Simulation summary

compound	system	theory	remark	result
InGaZnO4 in a low-density amorphous state at 5.53 g/cm³	Ga atom (bonded to 5 O; 2.65 Å from the defect) at an O vacancy holding two H (charge +2; as one H on metal and a hydroxyl; the missing O was bonded to 1 Ga and 2 Zn; nearest metals Ga at 2.1 Å, Zn at 2.2 Å, Zn at 2.5 Å, Zn at 3.3 Å and Ga at 3.9 Å)	LAK on r2SCAN geometries	such values missed their lab check; a learned potential made the glass	⁷¹Ga C_Q 17.3 MHz
amorphous indium gallium zinc oxide with an atomic ratio of In:Ga:Zn = 4:1:1	Ga atom (bonded to 5 O at 1.85 to 2.13 Å), defect-free, quenched sample 4	LAK on r2SCAN geometries	such values missed their lab check; a learned potential made the glass; the sign means little, as η is near 1	⁷¹Ga C_Q 13.6 MHz
amorphous In-Ga-Zn oxide (In:Ga:Zn = 3:2:1)	Ga atom (bonded to 4 O; 3.92 Å from the defect) at an O vacancy holding one H (charge -1; as H on metal; the missing O was bonded to 3 In and 1 Ga; nearest metals Ga at 2.0 Å, In at 2.3 Å, In at 2.3 Å, In at 2.8 Å and Zn at 3.5 Å)	HSE06 on r2SCAN geometries	such values missed their lab check; a learned potential made the glass; it may ionize in a larger cell; metals trap two of the electrons, and in HSE06 such forms are almost never as stable as charge +1; includes a lasting rearrangement of the glass	⁷¹Ga C_Q 13.7 MHz
amorphous InGaO_x (In/Ga = 1/5)	Ga atom (neighbours O at 1.83, 1.84 and 1.85 Å; H at 1.63 Å; nearest metal Ga at 2.75 Å; 1.63 Å from the defect) at an O vacancy holding one H (charge +1; as H on metal; the missing O was bonded to 3 Ga; nearest metals Ga at 1.8 Å, Ga at 1.8 Å, Ga at 2.2 Å, Ga at 3.5 Å and Ga at 3.9 Å)	LAK on r2SCAN geometries	such values missed their lab check; a learned potential made the glass; the sign means little, as η is near 1	⁷¹Ga C_Q -18.2 MHz; η_Q 0.98
amorphous indium gallium zinc oxide with an atomic ratio of In:Ga:Zn = 2:1:2	Ga atom (bonded to 5 O; 3.44 Å from the defect) at interstitial H (charge -1; as H on metal; nearest metals Zn at 1.6 Å, Zn at 1.7 Å, Ga at 2.8 Å, Zn at 3.3 Å and Ga at 3.3 Å)	LAK on r2SCAN geometries	such values missed their lab check; a learned potential made the glass; usually not the lowest form at this charge	⁷¹Ga C_Q -15.7 MHz
amorphous Ga2O3	Ga atom (bonded to 4 O; 3.30 Å from the defect) at an O vacancy (charge 0; the missing O was bonded to 3 Ga; nearest metals Ga at 1.5 Å, Ga at 1.6 Å, Ga at 2.5 Å, Ga at 3.3 Å and Ga at 3.3 Å)	LAK on r2SCAN geometries	such values missed their lab check; a learned potential made the glass; the sign means little, as η is near 1	⁷¹Ga C_Q 10.7 MHz
amorphous GaZnO_x (Ga/Zn = 1/2)	Ga atom (bonded to 4 O; 3.69 Å from the defect) at an O vacancy holding one H (charge +1; as H on metal; the missing O was bonded to 2 Ga and 2 Zn; nearest metals Ga at 1.7 Å, Zn at 2.5 Å, Zn at 2.7 Å, Zn at 3.4 Å and Ga at 3.6 Å)	LAK on r2SCAN geometries	such values missed their lab check; a learned potential made the glass; includes a lasting rearrangement of the glass	⁷¹Ga C_Q 29.0 MHz
amorphous GaZnO_x (Ga/Zn = 2/1)	Ga atom (neighbours O at 1.83, 1.85 and 1.89 Å; H at 1.57 Å; nearest metal Ga at 3.00 Å; 1.57 Å from the defect) at an O vacancy holding one H (charge +1; as H on metal; the missing O was bonded to 2 Ga and 2 Zn; nearest metals Ga at 1.8 Å, Zn at 2.1 Å, Ga at 2.4 Å, Zn at 2.6 Å and Ga at 3.4 Å)	LAK on r2SCAN geometries	such values missed their lab check; a learned potential made the glass; the sign means little, as η is near 1	⁷¹Ga C_Q -21.0 MHz; η_Q 0.97